Calculated properties

At the OFR2 level, Nb2CN (Cmc21) shows a D(E) averaged from about 0.2 eV below to about 0.2 eV above EF of 0.523 states/eV per atom.
According to SCAN, hexagonal CaY3 (P-6m2) has a calculated bandgap of 0.00 eV.
According to PBEsol, SrTiSi2O7 (Cmcm) (+1.5% uniaxial strain along [001]) has an εs of 11.1.
According to PBEsol+SOC, MnPd2PtO6 (Cmmm) (-0.75% biaxial strain in the (001) plane) has a D(E) averaged from about 0.2 eV below to about 0.2 eV above EF of 0.399 states/eV per atom, a largest local magnetic moment (spin contribution) of 4.078 μ_B and a largest orbital moment magnitude on any atom of 0.016 μ_B.
At the HSE06+BSE level, K2NiF4-type barium orthostannate (under +4.5% shear between [001] and [100]) shows a 589 nm refractive index with excitonic contributions included of 2.134.
According to LDA, monoclinic RhInBr6 (C2) (remark: doubtful) has a conduction-band effective mass of 1.47 mₑ.
According to PBEsol, Be2ZnCd3Te6 (P1) has a conduction-band effective mass of 0.12 mₑ.
According to PBEsol+SOC, orthorhombic CaVO3 (Cmcm) has a net magnetization of 0.20 Bohr magnetons per atom.
According to HSE06+BSE, orthorhombic Al2PAsO8 (Cmmm) has a lowest direct exciton binding energy of 0.487 eV and a 589 nm refractive index with excitonic contributions included of 1.855.
According to PBEsol, hexagonal FrAlTe2 (P63/mmc) has an orientationally averaged effective hole mass (harmonic average) of 0.418 mₑ, a Hill-averaged shear modulus GH of 17.16 GPa, an E_Hill of 44.02 GPa, a c11 of 54.80 GPa and a c12 of 24.64 GPa.
At the r2SCAN level, rhombohedral RbInO2 (R-3m) shows a lattice constant a of 3.353 angstrom, a length of lattice vector c of 19.22 angstrom, a crystal density of 6.184 g cm⁻³ and an average distance from each atom to its closest neighbor of 2.389 angstrom.
According to EAM (force field), hexagonal TaNiCu (P-6m2) has a bulk modulus of 146 GPa.